Computed values

MgAl2 in I41/amd, (001) surface, ending in MgAl over 2 Al by DFT (r2SCAN) => surface relaxation Δz of the outer Al atoms (relative to the slab center, outward positive) -0.14 Å, surface relaxation Δz of the outer Mg atoms (relative to the slab center, outward positive) 0.19 Å
Heusler Ni2ZnGe, (111) face, top layer half a layer of Zn, then Ni by DFT (r2SCAN) => surface relaxation Δz of the outer Zn atoms (relative to the slab center, outward positive) -0.13 Å
monoclinic La2Y3Ni2 in C2/m, (001) face, top layer Y, then Ni by DFT (r2SCAN) => surface relaxation Δz of the outer Y atoms (relative to the slab center, outward positive) -0.30 Å
cubic Ba3Zn5In2O11 in F-43m, (100) face, top layer half a layer of Zn, then Ba by DFT (r2SCAN) => surface relaxation Δz of the outer Zn atoms (relative to the slab center, outward positive) -0.64 Å
cubic ZrCu4Ag in F-43m, (110) face, top layer half a layer of Cu, then ZrCu2Ag by DFT (r2SCAN) => surface relaxation Δz of the outer Cu atoms (relative to the slab center, outward positive) -0.11 Å
monoclinic C5H6O6U in P21/c, (10-1) face, top layer half a layer of O, then H (out of HCO2), O (out of UH2C3O2), half a layer of H, UH2C3O (out of UH2C3O2), CO, CO2 (out of HCO2), H, half a layer of O and H by r2SCAN+rVV10 => surface relaxation Δz of the outer O atoms (relative to the slab center, outward positive) -0.09 Å
orthorhombic K2AuBi in Cmcm, (100) face, top layer K, then AuBi by r2SCAN+rVV10 => surface relaxation Δz of the outer K atoms (relative to the slab center, outward positive) -0.08 Å
La3V2N6 in I4/mmm, (101) surface, ending in VN over N by DFT (r2SCAN) => surface relaxation Δz of the outer V atoms (relative to the slab center, outward positive) -0.17 Å, surface relaxation Δz of the outer N atoms (relative to the slab center, outward positive) 0.08 Å
monoclinic BaAs3 in C2/m, (110) face, top layer As, then Ba by r2SCAN+rVV10 => surface relaxation Δz of the outer As atoms (relative to the slab center, outward positive) -0.12 Å
hexagonal CdS in P63mc, (10-10) face, top layer half a layer of Cd2S2, then CdS by r2SCAN+rVV10 => surface relaxation Δz of the outer Cd atoms (relative to the slab center, outward positive) -0.59 Å, surface relaxation Δz of the outer S atoms (relative to the slab center, outward positive) 0.17 Å
rhombohedral Bi6SnSe10 in R-3m, (0001) face, top layer Se, then Bi, Se, Bi, Se, Se, Bi, Se and Sn by r2SCAN+rVV10 => surface relaxation Δz of the outer Se atoms (relative to the slab center, outward positive) 0.00 Å
orthorhombic CaPdIn in Pnma, (101) face, top layer CaPd, then Ca by DFT (r2SCAN) => surface relaxation Δz of the outer Ca atoms (relative to the slab center, outward positive) -0.02 Å, surface relaxation Δz of the outer Pd atoms (relative to the slab center, outward positive) -0.19 Å
orthorhombic PrCuSn2 in Cmcm, (001) face, top layer PrCuSn2, then PrCuSn2 by DFT (r2SCAN) => surface relaxation Δz of the outer Pr atoms (relative to the slab center, outward positive) -0.26 Å, surface relaxation Δz of the outer Cu atoms (relative to the slab center, outward positive) -0.24 Å
ZnSc2S4 thiospinel, (111) face, top layer half a layer of Sc, then Zn by DFT (r2SCAN) => surface relaxation Δz of the outer Sc atoms (relative to the slab center, outward positive) -0.37 Å
orthorhombic SrCu2O3 in Cmmm, (101) face, top layer SrCu2O3, then SrCu2O3 by DFT (r2SCAN) => surface relaxation Δz of the outer Cu atoms (relative to the slab center, outward positive) -0.20 Å, surface relaxation Δz of the outer Sr atoms (relative to the slab center, outward positive) -0.06 Å
triclinic Cs(C2HO4)(C2H2O4)·2H2O in P-1, (10-1) face, top layer O, then 2 H by r2SCAN+rVV10 => surface relaxation Δz of the outer O atoms (relative to the slab center, outward positive) -0.07 Å
cubic AmSb in Fm-3m, (110) face, top layer AmSb, then AmSb by r2SCAN+rVV10 => surface relaxation Δz of the outer Am atoms (relative to the slab center, outward positive) -0.08 Å, surface relaxation Δz of the outer Sb atoms (relative to the slab center, outward positive) 0.01 Å
orthorhombic TaNiB in Cmcm, (110) face, top layer Ta, then Ni by DFT (r2SCAN) => surface relaxation Δz of the outer Ta atoms (relative to the slab center, outward positive) -0.17 Å
rhombohedral TiTa3O6 in R-3, (21-34) face, top layer TiO2 (out of TiTa3O6), then TaO2 (out of TiTa3O6), TiTa2O4 (out of TiTa3O6), Ta3O4 (out of TiTa3O6) and TiTa3O6 by r2SCAN+U => surface relaxation Δz of the outer O atoms (relative to the slab center, outward positive) 0.00 Å, surface relaxation Δz of the outer Ti atoms (relative to the slab center, outward positive) -0.30 Å
cubic perovskite SrNbO3 in Pm-3m, (100) surface, ending in half a plane of SrO over NbO2 by DFT (r2SCAN) => surface relaxation Δz of the outer Sr atoms (relative to the slab center, outward positive) -0.29 Å, surface relaxation Δz of the outer O atoms (relative to the slab center, outward positive) -0.10 Å
tetragonal Mg2ZnIn in P4/mmm, (100) face, top layer half a layer of Mg, then ZnIn by DFT (r2SCAN) => surface relaxation Δz of the outer Mg atoms (relative to the slab center, outward positive) -0.12 Å
orthorhombic C2H3ClCuN in Pnma, (001) face, top layer 2 H, then C by r2SCAN+rVV10 => surface relaxation Δz of the outer H atoms (relative to the slab center, outward positive) -0.01 Å
monoclinic Ca3HfZr2N6 in C2/m, (11-2) face, top layer 3 N, then Ca3HfZr2 by DFT (r2SCAN) => surface relaxation Δz of the outer N atoms (relative to the slab center, outward positive) -0.10 Å
KNbS2 in P63/mmc, (0001) surface, ending in half a plane of K over S by DFT (r2SCAN) => surface relaxation Δz of the outer K atoms (relative to the slab center, outward positive) -0.16 Å
orthorhombic ordered Hg0.5Zn0.5Se in Pna21, (010) face, top layer Se, then HgZn by r2SCAN+rVV10 => surface relaxation Δz of the outer Se atoms (relative to the slab center, outward positive) 0.17 Å
monoclinic SrVF5 in P21/c, (001) face, top layer F, then F and F by r2SCAN+U => surface relaxation Δz of the outer F atoms (relative to the slab center, outward positive) -0.14 Å
L12 Ni3Pt in Pm-3m, (111) surface, ending in Ni3Pt over Ni3Pt by DFT (r2SCAN) => surface relaxation Δz of the outer Pt atoms (relative to the slab center, outward positive) 0.01 Å, surface relaxation Δz of the outer Ni atoms (relative to the slab center, outward positive) -0.03 Å
monoclinic Zr3O3N2 in Cm, (010) face, top layer Zr3O3N2, then Zr3O3N2 by DFT (r2SCAN) => surface relaxation Δz of the outer N atoms (relative to the slab center, outward positive) -0.01 Å
Ba2MgC6O6N6 in R-3, (01-12) surface, ending in O (out of CO) over Ba, C (out of CO) and N by DFT (r2SCAN) => surface relaxation Δz of the outer O atoms (relative to the slab center, outward positive) 0.08 Å
ZrCr2 in Cmcm, (001) surface, ending in half a plane of Cr over Zr by DFT (r2SCAN) => surface relaxation Δz of the outer Cr atoms (relative to the slab center, outward positive) -0.02 Å
tetragonal FeCuSb in P4/nmm, (100) face, top layer half a layer of FeCuSb, then FeCuSb by DFT (r2SCAN) => surface relaxation Δz of the outer Fe atoms (relative to the slab center, outward positive) -0.40 Å, surface relaxation Δz of the outer Cu atoms (relative to the slab center, outward positive) -1.68 Å, surface relaxation Δz of the outer Sb atoms (relative to the slab center, outward positive) 0.09 Å
cubic CrRh3 in Pm-3m, (111) face, top layer CrRh3, then CrRh3 by DFT (r2SCAN) => surface relaxation Δz of the outer Cr atoms (relative to the slab center, outward positive) -0.02 Å, surface relaxation Δz of the outer Rh atoms (relative to the slab center, outward positive) -0.06 Å